Simulation summary

ωB97M(2)//PBE0-D3(BJ) run on the gas-phase reaction SiI3N(CH3)2 → SiIN(CH3)2 + I2 (remark: not checked against measurements) finished: ΔH_rxn at 298 K = 268.0 kJ mol⁻¹
PBE0-D3(BJ) run on gas-phase reaction ZrCp2Cl2 + H2O → ZrCpCl2(OH) + CpH (remark: not checked against measurements) finished: heat of reaction at 298 K (ΔH, negative if exothermic) = 31.0 kJ mol⁻¹, entropy of reaction, ΔS_rxn (T = 298 K, P = 1 bar) = 52 J/(mol K)
ωB97M(2)//PBE0-D3(BJ) run on gas-phase reaction Hf(OMe)3(OiPr) → HfH(OMe)3 + Me2CO (remark: not checked against measurements) finished: heat of reaction at 298 K (ΔH, negative if exothermic) = 210.9 kJ mol⁻¹
ωB97M-V//PBE0-D3(BJ) run on the gas-phase reaction Ru(tmm)(CO)3 → Ru(tmm)(CO)2 + CO, tmm: trimethylenemethane (remark: this method missed its lab check) finished: ΔH_rxn at 298 K = 177.1 kJ mol⁻¹
PW6B95-D3(BJ)//ωB97X-D3(BJ) run on oxygen-transfer redox reaction WOF4(g) + CO(g) → WF4(g) + CO2(g) (remark: the same calculation in ωB97M-V missed its lab check on transition metals' reaction enthalpies) finished: heat of reaction ΔH at 298 K = 133.0 kJ mol⁻¹
CCSD(T)//PBE0-D3(BJ) run on gas-phase reaction CH3Cl → CH3 + Cl finished: ΔH_rxn at 298 K = 342.1 kJ mol⁻¹
PBE0-D3(BJ) run on gas-phase reaction Nb(NEt2)5 + H2O → Nb(NEt2)4(OH) + HNEt2 (remark: not checked against measurements) finished: heat of reaction at 298 K (ΔH, negative if exothermic) = -60.9 kJ mol⁻¹, entropy of reaction, ΔS_rxn (T = 298 K, P = 1 bar) = 64 J/(mol K)
ωB97M-V//PBE0-D3(BJ) run on gas-phase reaction GeH3Cl → GeH2 + HCl (remark: not checked against measurements) finished: heat of reaction at 298 K (ΔH, negative if exothermic) = 206.4 kJ mol⁻¹, Gibbs free energy of reaction at 298 K and 1 bar = 164 kJ mol⁻¹, Gibbs free energy of reaction at 500 K and 1 bar = 134 kJ mol⁻¹, Gibbs free energy of reaction at 700 K and 1 bar = 106 kJ mol⁻¹
CCSD(T)//PBE0-D3(BJ) run on gas-phase reaction IrCl(CO)3 → Ir(CO)3 + Cl (remark: not checked against measurements) finished: ΔH_rxn at 298 K = 386.5 kJ mol⁻¹
r2SCAN-D4//PBE0-D3(BJ) run on the gas-phase reaction RhCl(cod) + H2 → RhH(cod) + HCl, cod: 1,5-cyclooctadiene (remark: not checked against measurements) finished: heat of reaction at 298 K (ΔH, negative if exothermic) = 133.9 kJ mol⁻¹
CCSD(T)//PBE0-D3(BJ) run on gas-phase reaction CH3C(CH3)C(CH3)CH3 → CH3C(CH2)C(CH3)CH3 + H (remark: not checked against measurements) finished: ΔH_rxn at 298 K = 358.8 kJ mol⁻¹
ωB97M(2)//PBE0-D3(BJ) run on gas-phase reaction PH2(OMe) → PH + MeOH (remark: not checked against measurements) finished: heat of reaction at 298 K (ΔH, negative if exothermic) = 223.2 kJ mol⁻¹
PBE0-D3(BJ)//ωB97X-D3(BJ) run on gas-phase reaction Hf(CH3)2Cp2 + cyclo[OSiH2OSiH2OSiH2] → Hf(OSiH2OSiH2OSiH2(cyclo[CHCHCHCHCH]))(CH3)2Cp, second reactant: a molecular model of a siloxane ring of three Si; surface modeled: silica (remark: not checked against measurements) finished: heat of reaction ΔH at 298 K = 38.5 kJ mol⁻¹
ωB97M-V//PBE0-D3(BJ) run on the gas-phase reaction GeH3(OEt) → GeH2 + EtOH (remark: not checked against measurements) finished: heat of reaction at 298 K (ΔH, negative if exothermic) = 164.0 kJ mol⁻¹, Gibbs free energy of reaction at 298 K and 1 bar = 118 kJ mol⁻¹, Gibbs free energy of reaction at 500 K and 1 bar = 85 kJ mol⁻¹, Gibbs free energy of reaction at 700 K and 1 bar = 53 kJ mol⁻¹
CCSD(T)//PBE0-D3(BJ) run on gas-phase reaction Ga(OEt)3 → Ga(OH)(OEt)2 + C2H4 (remark: not checked against measurements) finished: heat of reaction at 298 K (ΔH, negative if exothermic) = 48.1 kJ mol⁻¹
PW6B95-D3(BJ)//ωB97X-D3(BJ) run on gas-phase silylation reaction NbBr5 + SiH4 → Nb(SiH3)Br4 + HBr (remark: not checked against measurements) finished: heat of reaction ΔH at 298 K = 89.4 kJ mol⁻¹
PBE0-D3(BJ) run on gas-phase reaction GaEt3 + H2S → GaEt2(SH) + C2H6 (remark: not checked against measurements) finished: heat of reaction at 298 K (ΔH, negative if exothermic) = -127.0 kJ mol⁻¹, entropy of reaction, ΔS_rxn (T = 298 K, P = 1 bar) = -4 J/(mol K)
r2SCAN-D4//ωB97X-D3(BJ) run on gas-phase reaction WF6 + HCOOH → W(HCOO)F5 + HF (remark: the same calculation in ωB97M-V missed its lab check on transition metals' reaction enthalpies) finished: heat of reaction ΔH at 298 K = 52.2 kJ mol⁻¹
r2SCAN+rVV10//PBE0-D3(BJ) run on gas-phase reaction SiF3N(CH3)2 → CH3NCH2 + SiHF3 (remark: not checked against measurements) finished: ΔH_rxn at 298 K = 175.8 kJ mol⁻¹
PBE0-D3(BJ) run on the gas-phase reaction NHCHCHNH → NHCHCN + H2 (remark: not checked against measurements) finished: ΔH_rxn at 298 K = 92.8 kJ mol⁻¹, ΔS_reaction (T = 298 K, P = 1 bar) = 130 J/(mol K)
ωB97M-V//ωB97X-D3(BJ) run on gas-phase formation of SnHCl and BH2Cl from SnCl2 and BH3 via ligand exchange (remark: not checked against measurements) finished: heat of reaction ΔH at 298 K = 47.7 kJ mol⁻¹, Δ_rG(100 °C, 1 bar) = 42.1 kJ mol⁻¹, Δ_rG(200 °C, 1 bar) = 40.6 kJ mol⁻¹, Δ_rG(300 °C, 1 bar) = 39.1 kJ mol⁻¹, Δ_rG(400 °C, 1 bar) = 37.5 kJ mol⁻¹
PBE0-D3(BJ)//ωB97X-D3(BJ) run on gas-phase reaction Hf(CH3O)(MeCp)2(CH3) + cyclo[NHSiH2NHSiH2] → Hf(cyclo[NSiH2NHSiH2])(CH3O)(MeCp)2 + CH4, second reactant: a molecular model of a silazane ring of two Si; surface modeled: silicon nitride (remark: not checked against measurements; a structure keeps a stray imaginary mode) finished: heat of reaction ΔH at 298 K = -126.8 kJ mol⁻¹
CCSD(T)//ωB97X-D3(BJ) run on the gas-phase silylation RhCl3 + Si2H6 → Rh(SiH3)Cl2 + SiH3Cl (remark: not checked against measurements; a ground state's spin is unsure; a large T1 diagnostic) finished: heat of reaction ΔH at 298 K = -181.7 kJ mol⁻¹
CCSD(T)//PBE0-D3(BJ) run on gas-phase reaction CH2CHCHCCH2 → CH2CHCCCH2 + H (remark: not checked against measurements) finished: ΔH_rxn at 298 K = 362.8 kJ mol⁻¹
PBE0-D3(BJ)//ωB97X-D3(BJ) run on gas-phase formation of Ti(CH3)F3 and Al(CH3)2F from TiF4 and Al(CH3)3 via ligand exchange (remark: not checked against measurements) finished: heat of reaction ΔH at 298 K = -10.6 kJ mol⁻¹
r2SCAN-D4//PBE0-D3(BJ) run on the gas-phase reaction CH3NHCHCH2 → CH2CHNH + CH3 finished: ΔH_rxn at 298 K = 266.1 kJ mol⁻¹
PBE0-D3(BJ)//ωB97X-D3(BJ) run on gas-phase reaction Ru(C2H5)Cp(CO) + B(OH)(OSiH3)2 → RuH(OB(OSiH3)2)(C2H5)Cp(CO), second reactant: a molecular model of boron's hydroxyl; surface modeled: silica (remark: not checked against measurements; a species has a lower, rearranged form) finished: heat of reaction ΔH at 298 K = 36.5 kJ mol⁻¹
ωB97M(2)//PBE0-D3(BJ) run on the gas-phase reaction SnMe3(NHEt) → SnMe3(NH2) + C2H4 (remark: not checked against measurements) finished: heat of reaction at 298 K (ΔH, negative if exothermic) = 64.3 kJ mol⁻¹
ωB97M-V//PBE0-D3(BJ) run on gas-phase reaction Pd(hfac)2 + HF → PdF(hfac) + Hhfac, hfac: hexafluoroacetylacetonato (remark: not checked against measurements) finished: heat of reaction at 298 K (ΔH, negative if exothermic) = 169.5 kJ mol⁻¹, Gibbs free energy of reaction at 298 K and 1 bar = 145 kJ mol⁻¹, Gibbs free energy of reaction at 500 K and 1 bar = 127 kJ mol⁻¹, Gibbs free energy of reaction at 700 K and 1 bar = 110 kJ mol⁻¹
PBE0-D3(BJ) run on gas-phase reaction MoO2(tBu-amd)2 + NH3 → MoO2(NH2)(tBu-amd) + HtBu-amd, tBu-amd: N,N'-di-tert-butylacetamidinato (remark: not checked against measurements) finished: heat of reaction at 298 K (ΔH, negative if exothermic) = 20.4 kJ mol⁻¹, entropy of reaction, ΔS_rxn (T = 298 K, P = 1 bar) = 82 J/(mol K)
ωB97M-V//PBE0-D3(BJ) run on gas-phase reaction ZnMe(OEt) → ZnMe(OH) + C2H4 (remark: not checked against measurements) finished: heat of reaction at 298 K (ΔH, negative if exothermic) = 47.6 kJ mol⁻¹, Gibbs free energy of reaction at 298 K and 1 bar = 4 kJ mol⁻¹, Gibbs free energy of reaction at 500 K and 1 bar = -28 kJ mol⁻¹, Gibbs free energy of reaction at 700 K and 1 bar = -60 kJ mol⁻¹
r2SCAN+rVV10//PBE0-D3(BJ) run on gas-phase reaction Co(tmeda)Cl2 → Co(CH3N(CH2)CH2CH2N(CH3)CH3)Cl + HCl, tmeda: tetramethylethylenediamine (remark: not checked against measurements; a ground state's spin is unsure) finished: ΔH_rxn at 298 K = 253.3 kJ mol⁻¹